NdNi4Sn (Cmmm); r²SCAN; density of states within about 0.2 eV of the Fermi level: 0.818 states/eV per atom; spin polarisation near the Fermi level: 15.96 %; largest spin moment on one atom: 2.797 μB
CuAgAl2S3Te (P1), P1 order with 67% unlike pairs; PET-OMat-S (machine-learned potential); volume: 22.2 Å³/atom